DFT results

Calculations on the V$_\text{Si}$-P$_\text{Si}$ associate in 3C-SiC (space group F$\bar{4}$3m) (3C stacking, Q = 0 e, electron spin 3/2, symmetry ≈ Cs) with r2SCAN on HSE06 geometries yield a total carbon spin population of 2.90 electrons, a total phosphorus spin population of 0.01 electrons and a total silicon spin population of 0.10 electrons.